AgAsO2 in C2, +0.5% uniaxial strain along [001] by PW91 => energy relative to the unstrained structure 0.063 meV atom⁻¹, applied uniaxial stress (σ > 0 for tension) 0.219 GPa
hexagonal MoP, -0.8% uniaxial deformation along [0001] by PET-OMAD-S (machine-learned potential) => energy relative to the unstrained structure 0.717 meV atom⁻¹, applied uniaxial stress (σ > 0 for tension) -2.072 GPa
Sc2Ge2Te5 in P-3m1, +1% uniaxial strain along [1-100] by rev-vdW-DF2 => energy relative to the unstrained structure 0.557 meV atom⁻¹, applied uniaxial stress (σ > 0 for tension) 0.654 GPa
kesterite-type SnZnCu₂S₄, (001) biaxial strain, ε = +0.8% by PBEsol => energy relative to the unstrained structure 0.565 meV atom⁻¹, average in-plane normal stress (+ tensile, − compressive) 0.661 GPa
Si₆GeSn₅ in Cm, #8, shear strain of +6.75% between the [010] and [001] directions by SCAN => energy relative to the unstrained structure 9.901 meV atom⁻¹, shear stress 1.700 GPa
ordered Mo₀.₅W₀.₅O₃ in P4mm, #99, -3.6% uniaxial deformation along [110] by PBE => energy relative to the unstrained structure 23.74 meV atom⁻¹, applied uniaxial stress (σ > 0 for tension) -13.92 GPa
Ge₂Bi₂Te₅ in R3m, #160, (0001) biaxial strain, ε = +0.5% by rev-vdW-DF2 => energy relative to the unstrained structure 0.311 meV atom⁻¹, average in-plane normal stress (+ tensile, − compressive) 0.357 GPa
MoSeTe in P6₃mc, #186, (0001) biaxial strain, ε = -0.8% by PBE+D3(BJ) => energy relative to the unstrained structure 1.846 meV atom⁻¹, average in-plane normal stress (+ tensile, − compressive) -1.544 GPa
ZrHfAl₄C₅ in R3m, #160, +1.6% biaxial strain parallel to (0001), zero out-of-plane strain by MACE-MPA-0 (machine-learned potential) => energy relative to the unstrained structure 8.820 meV atom⁻¹, average in-plane normal stress (+ tensile, − compressive) 6.882 GPa
Ge3Si3N8 in Imm2, +3% biaxial strain in the (001) plane, other dimensions held by PET-OMat-S+D3(BJ) (machine-learned potential) => energy relative to the unstrained structure 29.70 meV atom⁻¹, average in-plane normal stress (+ tensile, − compressive) 15.83 GPa
ordered InP₀.₂₅As₀.₇₅ in P-43m, #215, +1.6% uniaxial deformation along [111] by PET-OMAD-S (machine-learned potential) => energy relative to the unstrained structure 1.965 meV atom⁻¹, applied uniaxial stress (σ > 0 for tension) 1.428 GPa
CuNiCo in I4mm, #107, (100) biaxial strain, ε = +2% by PBEsol (remark: doubtful) => energy relative to the unstrained structure 10.09 meV atom⁻¹
ordered LiTa₀.₅Nb₀.₅O₃ in C2/m, #12, -2.4% uniaxial deformation along [100] by PET-OMat-S (machine-learned potential) => energy relative to the unstrained structure 3.545 meV atom⁻¹, applied uniaxial stress (σ > 0 for tension) -3.705 GPa
C in Fmmm, #69, +1% uniaxial deformation along [100] by rev-vdW-DF2 => energy relative to the unstrained structure 2.699 meV atom⁻¹, applied uniaxial stress (σ > 0 for tension) 9.991 GPa
tetragonal rutile SnO₂, +1.5% uniaxial deformation along [001] by LDA => energy relative to the unstrained structure 2.604 meV atom⁻¹, applied uniaxial stress (σ > 0 for tension) 4.704 GPa
ordered Hf₀.₅Zr₀.₅SiO₄ in I-4m2, #119, [100] axis strained by -2.4%, remaining dimensions unchanged by PET-OMat-S (machine-learned potential) => energy relative to the unstrained structure 8.272 meV atom⁻¹, applied uniaxial stress (σ > 0 for tension) -10.38 GPa
Zn2GeSiN4 in P21, -3% uniaxial strain along [100] by MACE-MPA-0 (machine-learned potential) => energy relative to the unstrained structure 8.222 meV atom⁻¹, applied uniaxial stress (σ > 0 for tension) -7.727 GPa
Al₂InAs₂Sb in Imm2, #44, [010] axis strained by +1.6%, remaining dimensions unchanged by PBEsol => energy relative to the unstrained structure 2.134 meV atom⁻¹, applied uniaxial stress (σ > 0 for tension) 1.731 GPa
Co₇Ge₂Si₂ in P3m1, #156, (10-10) biaxial strain, ε = -1% by PET-OMat-S (machine-learned potential) => energy relative to the unstrained structure 1.792 meV atom⁻¹, average in-plane normal stress (+ tensile, − compressive) -2.312 GPa
Zr2Nb4C3N3 in P3m1, +2.4% biaxial strain in the (10-10) plane by SevenNet-0 (machine-learned potential) => energy relative to the unstrained structure 15.93 meV atom⁻¹, average in-plane normal stress (+ tensile, − compressive) 8.967 GPa
ordered SnSe₀.₅Te₀.₅ in R-3m, #166, [1-100] axis strained by +4.5%, remaining dimensions unchanged by PET-OMat-S (machine-learned potential) => energy relative to the unstrained structure 11.80 meV atom⁻¹, applied uniaxial stress (σ > 0 for tension) 2.683 GPa
ordered Mg₀.₆Zn₀.₄O in C2/m, #12, (001) biaxial strain, ε = -1.6% by PET-OMAD-S (machine-learned potential) => energy relative to the unstrained structure 5.305 meV atom⁻¹, average in-plane normal stress (+ tensile, − compressive) -5.660 GPa
wurtzite AlAs in P6₃mc, #186, +0.75% uniaxial deformation along [1-100] by GFN1-xTB (tight binding) => energy relative to the unstrained structure 0.297 meV atom⁻¹, applied uniaxial stress (σ > 0 for tension) 0.594 GPa
BaSr2Ti3O9 in P4/mmm, -0.8% biaxial strain in the (001) plane by PET-OMat-S (machine-learned potential) => energy relative to the unstrained structure 1.715 meV atom⁻¹, average in-plane normal stress (+ tensile, − compressive) -2.784 GPa